DFT results

HISS predicts that an O vacancy with added 2 H near the interface of SiO2 on Si0.75Ge0.25(001) strained to Si (0.3 Å from interface 1 on the Si0.75Ge0.25 side) (remark: one site in one model; a metastable level in HSE06; the same calculation in HSE06 missed its lab check) has a trap energy E_T − E_V for the +2/+1 transition, with respect to the Si0.75Ge0.25 valence band of 0.40 eV.